Calculated properties

Compound; Symmetry; System; experiment; Functional; Result
TiAg4 (310); I4/m, no. 87; -; -; r2SCAN; electron work function 4.2 eV
TiV2Co9 (10-11); P-3m1, no. 164; -; -; r2SCAN; specific surface energy 2.7 J/m2
magnesium acetylide (MgC2); P4_2/mnm, no. 136; -; -; r2SCAN; net spin moment 0.0 μ_B/atom
Ti2Te3; R-3c, no. 167; -; -; r2SCAN+rVV10; calculated band gap 0.0 eV
Mg4SnB2; Cm, no. 8; -; -; r2SCAN; atomic volume 17 Å^3/atom
CuFeRh2O5; P-6m2, no. 187; -; -; r2SCANh; "calculated direct gap Eg^dir 1.20 eV; theoretical density 6.69 g/cc"
Sc3O5; P1, no. 1; -; -; r2SCAN; "theoretical density 3.69 g/cc; formation energy with respect to competing phases 109 meV atom⁻¹; cohesive energy per atom 6.79 eV/atom"
Mn2Co3Al; Cmmm; (031) surface; -; r2SCAN; specific surface energy 2.2 J/m2
TiReO4; I4_1md, no. 109; -; -; r2SCAN+U; bulk elastic modulus 249 GPa
YBiFeMoO7; Cc, no. 9; -; -; r2SCAN+rVV10; "theoretical density 6.79 g/cc; formation energy with respect to competing phases 83 meV atom⁻¹; cohesive energy per atom 5.68 eV/atom"
Sr8Ti5Tc3O24; Pmmm, no. 47; -; -; r2SCAN+U; formation enthalpy -3.1 eV/atom
HfZrSnO6; Pna2_1, no. 33; -; -; r2SCAN+rVV10; net spin moment 0.0 μ_B/atom
FeZnP2; P6_3/mmc, no. 194; -; -; r2SCAN; "maximum atomic magnetic moment μ_max 2.27 μ_B; net magnetization 0.00 T; magnitude of the spin polarisation of the Fermi-level density of states 0.00 %; ferromagnetic stabilization energy relative to the lowest competing magnetic order -55 meV per magnetic atom"
Al2CO5; P-1, no. 2; -; -; r2SCAN+rVV10; formation enthalpy -2.6 eV/atom
arsenic pentafluoride (AsF5); R32, no. 155; (10-14) surface; -; r2SCAN+rVV10; specific surface energy 0.1 J/m2
phosphorus pentasulfide (P4S10); R3, no. 146; -; P4S10 (P-1): formation enthalpy -309.2 kJ/mol, or -0.2289 eV/atom (298 K); r2SCAN+rVV10; formation enthalpy -0.2 eV/atom
MgSiO3; C2/c; -; MgSiO3 (enstatite, Pbca): band gap 8.8 eV (300 K, normal-incidence specular reflectance); HSE06; calculated band gap 6.1 eV
WMo2N6; I4_1/amd, no. 141; -; -; r2SCAN; formation enthalpy -0.2 eV/atom
LiAgGeO2; Cm, no. 8; -; -; r2SCAN; "theoretical density 6.48 g/cc; formation energy with respect to competing phases 54 meV atom⁻¹; cohesive energy per atom 4.30 eV/atom; total DOS at the Fermi energy 0.06 per eV per atom"
SrYScO4; P-62m; -; -; r2SCAN; "theoretical density 5.13 g/cc; cohesive energy per atom 6.64 eV/atom"
Sc2MnAlBi; P2_1, no. 4; -; -; r2SCAN+rVV10; net spin moment 0.0 μ_B/atom
Sn2GeO4; P2_1, no. 4; -; -; r2SCAN+rVV10; calculated band gap 2.0 eV
Mg2Si3(BF4)4F12; P3, no. 143; -; -; r2SCAN; "theoretical density 2.28 g/cc; formation energy with respect to competing phases 10 meV atom⁻¹; cohesive energy per atom 5.12 eV/atom"
NiSb3O6; P-3, no. 147; -; -; r2SCAN+U+rVV10; net spin moment 0.0 μ_B/atom
Tl3In2O5(OH)5; Pm, no. 6; -; -; r2SCAN; electronic contribution to the dielectric constant from r2SCAN 4.89
AcS2; P-1; start: r²SCAN; -; GW (G0W0 from r2SCAN); calculated band gap 1.8 eV
La2Fe3Sn5; P-1, no. 2; -; -; r2SCAN; magnitude of the spin polarisation of the Fermi-level density of states 18 %
CdMnGeO4; Pnma; (100) surface; -; r2SCAN+U+rVV10; valence band maximum below the vacuum level 4.5 eV
Sc7Zr2S11; C2/m, no. 12; -; -; r2SCAN+rVV10; bulk elastic modulus 93 GPa
EuNi3N3; C2/c, no. 15; -; -; r2SCAN+rVV10; "theoretical density 7.68 g/cc; formation energy with respect to competing phases 115 meV atom⁻¹; cohesive energy per atom 4.78 eV/atom; total DOS at the Fermi energy 0.72 per eV per atom"
BaLa2Ga2As4; C2/c, no. 15; -; -; r2SCAN; "theoretical density 5.70 g/cc; formation energy with respect to competing phases 95 meV atom⁻¹; cohesive energy per atom 4.18 eV/atom"
AuGaSiF6; P1, no. 1; -; -; r2SCAN; net spin moment 0.0 μ_B/atom